compound & symmetry & system & method & remark & result \\
\hline
tetragonal Nb4N3 & I4/mmm, No. 139 & Cd incorporated on the N sublattice, most favorable crystallographically distinct site, rich conditions limited only by the pure elements or spontaneous vacancies, no other intermetallics or compounds included & PBEsol on r²SCAN geometries & not checked against measurements & Cd impurity formation energy in the Nb-rich limit, referenced to bulk Cd 6.98 eV; Cd impurity formation energy in the N-rich limit, referenced to bulk Cd 9.69 eV \\
porous carbon-doped oxide (SiCOH) with a methyl-to-silicon ratio of 2:3 (Si27C18O45H54 supercell) & - & one NO molecule, at the minimum-energy site of one simulation cell, centre 2.43 Å from the closest atom of the guest-free glass, closest contact O···H = 2.72 Å & PBE0-D3(BJ) on r²SCAN+rVV10 geometries & not checked against measurements; the glass is a bond-switching model; the search can miss sites where the gas takes an electron or reacts & E_sol (vs. free gas, < 0 if bound) -0.18 eV \\
hexagonal AlTi2C & P63/mmc, No. 194 & interstitial Na atom & PBEsol on r²SCAN geometries & not checked against measurements; a structure wasn't relaxed in its final electronic state; it pushes an atom of Al off its site & solution energy of Na relative to bulk Na 3.55 eV \\
TiSi2 & Cmcm & Pd on Si's site, the lowest of the inequivalent sites, rich limits set by the pure elements or spontaneous vacancies, ignoring other compounds & r²SCAN & not checked against measurements & Pd impurity formation energy in the Ti-rich limit, referenced to bulk Pd -1.37 eV; Pd impurity formation energy in the Si-rich limit, referenced to bulk Pd -0.66 eV \\
cubic NiSi2 & Fm-3m, No. 225 & one C atom captured by the Si monovacancy, C next to 4 Si, one Ni atom moved from its own site to a site of Si, including the vacancy's formation, C taken from diamond, removed Si referred to the pure element & r²SCAN & not checked against measurements & solution energy without ZPE correction 3.02 eV \\
hexagonal NbN & P-6m2, No. 187 & Be incorporated on the N sublattice & r²SCAN & not checked against measurements & dissolution energy of Be with bulk Be and N2 as reference states 6.22 eV \\
trigonal Al3Ni2 & P-3m1, No. 164 & W incorporated on the Al sublattice, most favorable crystallographically distinct site, rich conditions limited only by the pure elements or spontaneous vacancies, no other intermetallics or compounds included & RPBE on r²SCAN geometries & not checked against measurements & W impurity formation energy in the Ni-rich limit, referenced to bulk W 1.41 eV; W impurity formation energy in the Al-rich limit, referenced to bulk W 2.41 eV \\
trigonal Nb2N & P-31m, No. 162 & interstitial Os atom & PBEsol on r²SCAN geometries & not checked against measurements & solution energy of Os relative to bulk Os 5.46 eV \\
orthorhombic TiSi & Pnma, No. 62 & interstitial Au atom & PBEsol on r²SCAN geometries & not checked against measurements; it pushes an atom of Si off its site & solution energy of Au relative to bulk Au 4.17 eV \\
amorphous CaMgSi2O6 & - & one N2 molecule, at one cell's lowest site, centred 1.94 Å from the nearest atom of the undisturbed glass, closest contact N to Mg 2.33 Å & rev-vdW-DF2 on r²SCAN+rVV10 geometries & not checked against measurements; a learned potential made the glass; bonds of the glass change & E_sol (vs. free gas, < 0 if bound) 0.68 eV \\
orthorhombic RhSi & Pnma, No. 62 & interstitial Ru atom & PBEsol on r²SCAN geometries & not checked against measurements; it pushes an atom of Rh off its site & solution energy of Ru relative to bulk Ru 3.19 eV \\
hexagonal MoC & P-6m2, No. 187 & Pt incorporated on the Mo sublattice & r²SCAN & not checked against measurements & solution energy of Pt relative to bulk Pt and bulk Mo 2.87 eV \\